Computed values

When amorphous oxide of indium, gallium and zinc, metal atomic ratio 1:4:1 is calculated with r2SCAN (remark: a learned potential made the glass), the population of 2-fold O sites as a share of all O is 1 %, the population of 3-fold O sites as a share of all O is 76 %, the population of 4-fold O sites as a share of all O is 24 % and the population of 5-fold O sites as a share of all O is 0 %.
When the first intermediate in the aqueous cleavage of the Si-O bond of SiF2-O in the ring SiF2O(SiH2O)3 (a cluster model of SiO2) by HF2⁻ (3 further explicit waters, etchant at 1 mol/L, associative path; at this point: adduct) is calculated with B3LYP-D4/C-PCM, the internuclear distance of the scissile Si–O bond to the leaving group is 1.671 Å.
We ran HSE06 on r2SCAN+rVV10 geometries on SrTiO<sub>3</sub> perovskite ((110) film, +0.5% epitaxial strain, P1 structure) (remark: not checked against measurements; its symmetry isn't settled) and found that its calculated energy gap is 3.49 eV.
We ran r2SCAN+rVV10 on the reaction H* + H* → H2(g) (recombinative desorption) at neighbouring atoms of two dimers in one row (Si-H and Si-H) on otherwise clean Si(001)-2×1, with one As atom as the first atom's partner in its dimer (2.36 nm² cell) (remark: not checked against measurements; a bare dimer is flat rather than buckled in some state) and found that its net reaction energy to the desorbed, separated products is 2.13 eV and its energy of reaction to the adsorbed products (desorption not included) is 2.19 eV.
We ran RPBE//rev-vdW-DF2 on the elementary step Ta(HBr)(NH<sub>2</sub>)Br<sub>3</sub>(ad) → Ta(NH<sub>2</sub>)Br<sub>3</sub>(ad) + HBr(ad) on ε-TaN(10-11) terminated by N atoms (remark: this method puts whole depositions too far uphill) and found that its ΔE<sub>rxn</sub> (species adsorbed separately) is -0.59 eV.
We ran rev-vdW-DF2 on a 5-layer stack of MoS2 in AbA BcB CaC BcB CaC stacking (anion positions in capital letters, lowest atomic plane first) (remark: not checked against measurements) and found that its VBM energy with the top-side vacuum level set to zero is -5.559 eV and its CBM energy referenced to the top-surface vacuum level is -4.618 eV.
We ran HSE06 on r2SCAN geometries on an In atom (bonded to 6 O at 2.04 to 2.37 Å) in amorphous InGaZnO<sub>4</sub> quenched at 3 K/ps (quenched, defect-free, sample ID 1) (remark: such values missed their lab check, which had only other elements; a learned potential made the glass; the sign means little, as η is near 1) and found that its C_Q (e²qQ/h) of ¹¹⁵In is 171 MHz.
We ran LAK on r2SCAN geometries on an O atom (bonded to 3 Ga at 1.86 to 2.09 Å) in amorphous Ga2O3 (defect-free, quenched sample 3) (remark: such values missed their lab check; a learned potential made the glass) and found that its C_Q(¹⁷O) is 5.99 MHz.
We ran r2SCAN+rVV10 on the reaction O-Zr(C5H5)(NMe2)2* + NH2 → O-Zr(C5H5)(NMe2)(NMeCH2)* + NH3 (hydrogen abstraction by a radical; following O-H* + ZrCp(NMe2)3 → O-Zr(C5H5)(NMe2)2* + HNMe2; the grafted Zr is bonded to one O of the surface) on α-cristobalite SiO<sub>2</sub>(101) with a single-silanol density of 4.9 nm⁻² (in-plane supercell area of 1.63 nm²) (remark: no other adsorption site was searched) and found that its zero-point energy correction to the adsorption energy before reaction is 0.05 eV.
We ran B2GP-PLYP-D3(BJ)//ωB97X-D3(BJ) on the gas-phase dissociative electron attachment e⁻ + Rh(acac) → Rh + acac⁻ (acac: acetylacetonato) (remark: not checked against measurements; a ground state's spin is unsure; an atom's spin-orbit lowering may be too small) and found that its thermodynamic threshold (T = 0 K) is 0.51 eV.
When the reaction Hf(Me2amd)2* + F* + H(Me2amd)(g) → Hf(Me2amd)3* + HF(g) (Me2amd = N,N'-dimethylacetamidinate) at a top Hf atom (originally bonded to 5 F and 1 O) on amorphous HfO2 with 6.7 F per nm² (1.19 nm² cell) is calculated with rev-vdW-DF2//r2SCAN+rVV10 (remark: not checked against measurements; a state may be metastable; crowded by its periodic images; one patch of a glass that a learned potential made; the surface is metastable, as it has a lower form), the reaction energy of the ligand uptake step is 0.25 eV.
We ran LDA on TiO<sub>2</sub> in the rutile structure with V on 1 of the Ti sites and N on 1 of the O sites in 8 formula units (most stable of the configurations tested, unstressed, monoclinic Cm, axes as in ideal rutile with a ≤ b) (remark: the same calculation in r2SCAN+rVV10 missed its lab check; the cell is polar, so this may be a frozen ferroelectric's response; undoped rutile TiO2 comes out much too soft) and found that its soft-mode frequency along the a axis is 74 1/cm, its b-axis soft-mode frequency is 74 1/cm, its polar soft-mode frequency ω<sub>SM</sub> along c is 125 1/cm, its relative weight of the soft mode in the phonon part of the permittivity (E ∥ a) is 0.13, its soft-mode fraction of the ionic dielectric tensor component ε<sub>ion</sub>,bb is 0.13 and its fraction of the c-axis ionic permittivity due to the soft mode is 0.32.
When the gas-phase reaction TiI(OMe)3 → TiI(OMe)2 + OMe is calculated with CCSD(T)//PBE0-D3(BJ) (remark: not checked against measurements), the bond dissociation enthalpy at 298 K is 403.8 kJ mol⁻¹.
We ran r2SCAN on Ge at the Σ5 (210)[001] symmetric tilt grain boundary in fcc Cu (substituting for Cu 1.1 Å from the boundary plane, one solute atom per 0.86 nm²) (remark: this method missed its lab check) and found that its segregation energy relative to a substitutional site in bulk Cu (negative = favorable segregation) is -0.42 eV.
When O<sub>i</sub> migration in W (No. 229) (p(O<sub>2</sub>) = 1 bar, dilute-solution approximation, compound formation neglected) is calculated with RPBE + harmonic transition-state theory on rescaled r2SCAN geometries and vibrations (remark: the same calculation in r2SCAN missed its lab check on diffusivities), the log10 P (permeability in atoms/m/s, T = 100 °C) is -1.4, the log10 P (permeability in atoms/m/s, T = 400 °C) is 7.1 and the log10 P (permeability in atoms/m/s, T = 800 °C) is 11.1.
We ran vdW-DF2 on Hf(NEtMe)4 adsorbed on bare CoSi2(111), ending in a Si-Co-Si trilayer (molecular adsorption, coverage 0.91 nm⁻²) and found that its closest bonding distance of adsorbate N to surface Si is 1.92 Å.
When the gas-phase protolysis ScCp3 + HI → ScCp2I + CpH is calculated with ωB97M-V//ωB97X-D3(BJ) (remark: this method missed its lab check on activation energies), the 298 K activation enthalpy for the singlet channel measured from the separated-reactant asymptote is 15.9 kJ mol⁻¹.
When the loss of one Cl atom from adsorbed SiCl<sub>2</sub> to the Rh(111) surface, leaving SiCl* and Cl*, at a silicon precoverage of 15.9 atoms per nm² (in-plane cell area 1.01 nm²) is calculated with r2SCAN+rVV10//rev-vdW-DF2 (remark: the same calculation in rev-vdW-DF2 missed its lab check on clean surfaces' barriers; the slab's lower magnetic state isn't used), the E<sub>a</sub> from the adsorbed reactant is 0.35 eV, the reverse barrier referenced to the products adsorbed separately is 0.35 eV, the E<sub>TS</sub> relative to the gas-phase reactant is -1.88 eV and the transition-state destabilisation relative to the clean surface, both energies referenced to the gas (positive = less stable) is 1.98 eV.
When layered hexagonal (held flat) AlN with Gd on 16.7% of the cation sites (clamped to the wurtzite phase's (0001) plane at +2% biaxial strain, one quasi-random Al40Gd8N48 cell) is calculated with r2SCAN+rVV10, the volume per cation is 21.65 Å^3, the axial ratio is 1.402 and the (σ<sub>xx</sub> + σ<sub>yy</sub>)/2 with z along the plane normal, tensile positive is -13.8 GPa.
We ran PBE0-D3(BJ)//ωB97X-D3(BJ) on the Cl-loss channel forming ZrCl<sub>3</sub>(CO)⁻ in DEA to gaseous ZrCl<sub>4</sub>(CO) (remark: not checked against measurements) and found that its thermodynamic threshold (T = 0 K) is 1.84 eV.
When Lu-doped layered hexagonal Al<sub>0.83</sub>Sc<sub>0.17</sub>N (2.08% of cation sites, layers held flat) (zero external stress, random alloy modelled by one Al<sub>39</sub>Sc<sub>8</sub>LuN<sub>48</sub> SQS) is calculated with LDA (remark: not checked against measurements), the a lattice parameter is 3.357 Å and the c is 4.181 Å.
When L12 TaRh<sub>3</sub> is calculated with RPBE (remark: not checked against measurements), the electron-phonon coupling parameter is 0.240, the transport lambda from the Eliashberg transport spectral function, 2∫α²_trF(ω)/ω dω is 0.244 and the ω<sub>log</sub> is 19.5 meV.
We ran r2SCAN-D4//ωB97X-D3(BJ) on the gas-phase dissociative electron attachment e⁻ + AsH2Ph → AsH2⁻ + Ph (remark: not checked against measurements) and found that its thermodynamic threshold (T = 0 K) is 1.71 eV.
When MoCp(CO)2(NO) adsorbed on Mo(110) precovered with 1.1 (Cp) per nm² (in-plane cell area 1.75 nm²) is calculated with rev-vdW-DF2 (remark: it may split as it lands), the minimum Mo(ads)-Mo(surf) bond distance is 2.80 Å, the shortest interfacial C–Mo bond, adsorbate C to surface Mo is 2.19 Å, the shortest interfacial O–Mo bond, adsorbate O to surface Mo is 2.10 Å, the shortest interfacial N–Mo bond, adsorbate N to surface Mo is 2.10 Å, the d<sub>max</sub>(Mo-C) within the adsorbate is 2.36 Å and the C–C bond length in the adsorbate is 1.43 Å.
When the reaction Al(CH<sub>3</sub>)<sub>3</sub>F* + TiF<sub>3</sub>* → Al(CH<sub>3</sub>)<sub>2</sub>F* + Ti(CH<sub>3</sub>)F<sub>3</sub>* on the Al-terminated Al<sub>3</sub>Ti(110) surface is calculated with rev-vdW-DF2, the stretched Al-C bond length in the TS geometry (bond breaking) is 2.14 Å, the d(C–Ti) at the transition state for the incipient bond is 3.66 Å, the transition-state imaginary-mode wavenumber with immobile slab atoms, sign dropped is 223 1/cm, the q<sub>ads</sub>(TS), net Bader charge is -2.24 e and the ZPE correction to E<sub>a</sub>,fwd is -0.01 eV.
When the gas-phase ion-pair formation e⁻ + AlH2(NiPr2) → AlH(NiPr2)⁺ + H⁻ + e⁻ is calculated with r2SCAN-D4//ωB97X-D3(BJ) (remark: not checked against measurements), the thermodynamic threshold (T = 0 K) is 8.69 eV.
We ran r2SCAN-D4/SMD//B3LYP-D4 on the aqueous-phase oxidation of GeH<sub>2</sub>(SiH<sub>3</sub>)-SiH<sub>3</sub> (a cluster representing SiGe) at the Ge-Si bond by the HO<sub>2</sub>⁻ ion (1 further explicit water, etchant at 1 mol/L, an alternative to the lowest path found, multistep oxidation) (remark: this method missed its lab check; rough, as a constrained structure stands in for a saddle; with so few waters the separated reactants lie too high, so the etchant seems too reactive; ωB97M-V's barriers for Ge and SiGe are far above those from measured etch rates) and found that its ΔG‡ at 25 °C (maximum rise in G from the reactants or any prior minimum) is 28.6 kJ mol⁻¹.
We ran ωB97M-V//ωB97X-D3(BJ) on the silyl-transfer reaction ScCl<sub>3</sub> + Si<sub>2</sub>H<sub>6</sub> → Sc(SiH<sub>3</sub>)Cl<sub>2</sub> + SiH<sub>3</sub>Cl in the gas phase (remark: not checked against measurements; the saddle lies below the separated products) and found that its 298 K activation enthalpy for the singlet channel measured from the separated-reactant asymptote is 94.1 kJ mol⁻¹.
When a Zn atom (bonded to 4 O; 2.39 Å from the defect) at interstitial H (charge -1; as a hydroxyl; nearest metals Zn at 2.4 Å, Ga at 2.5 Å, Zn at 2.6 Å, In at 2.8 Å and In at 3.0 Å) in amorphous In-Ga-Zn oxide (In:Ga:Zn = 5:1:6) is calculated with r2SCAN (remark: such values missed their lab check; a learned potential made the glass; it may ionize in a larger cell; metals trap two of the electrons, and in HSE06 such forms are almost never as stable as charge +1), the ⁶⁷Zn quadrupole coupling C_Q (eQV_zz/h) is 30.8 MHz and the asymmetry parameter η of the electric field gradient tensor is 0.53.
We ran scalar-relativistic r2SCAN on the fluorine–arsenic neutral-atom pair in isolation (different orbitals for different spins, lowest state found) and found that its expectation value of the total spin-squared operator S² at r = 0.15 Å is 0.00, its expectation value of the total spin-squared operator S² at r = 0.2 Å is 0.00, its expectation value of the total spin-squared operator S² at r = 0.25 Å is 2.01, its expectation value of the total spin-squared operator S² at r = 0.3 Å is 2.01, its expectation value of the total spin-squared operator S² at r = 0.35 Å is 2.00 and its expectation value of the total spin-squared operator S² at r = 0.4 Å is 2.00.
We ran ωB97M-V/SMD//B3LYP-D4 with no outer waters on [Zn(C<sub>6</sub>H<sub>5</sub>O<sub>2</sub>)(H<sub>2</sub>O)<sub>4</sub>]⁺(aq) (octahedral, singlet, ligand bound by 1 phenolic O and 1 phenolic OH, protonated at coordinated phenolic O; ligand, in any protonation state: catecholate) and found that its energy of the highest occupied molecular orbital is -7.800 eV, its LUMO eigenvalue (state may have diffuse character) is 0.402 eV, its continuum solvation energy is -342.5 kJ mol⁻¹ and its dipole moment μ about the centre of mass is 14.14 D.
When an adlayer of Me-amd on Sc/Si-terminated ScSi(010) (axes c < a < b) (1.16 nm² cell, Me-amd: N,N'-dimethylacetamidinate) is calculated with rev-vdW-DF2 (remark: not checked against measurements), the integral formation energy per adsorbate at 0.9 nm⁻² coverage, vs. CH<sub>4</sub>(g), NH<sub>3</sub>(g) and H<sub>2</sub>(g) is 2.00 eV, the integral formation energy per adsorbate at 1.7 nm⁻² coverage, vs. CH<sub>4</sub>(g), NH<sub>3</sub>(g) and H<sub>2</sub>(g) is 1.92 eV, the integral formation energy per adsorbate at 2.6 nm⁻² coverage, vs. CH<sub>4</sub>(g), NH<sub>3</sub>(g) and H<sub>2</sub>(g) is 1.92 eV and the integral formation energy per adsorbate at 3.4 nm⁻² coverage, vs. CH<sub>4</sub>(g), NH<sub>3</sub>(g) and H<sub>2</sub>(g) is 1.92 eV.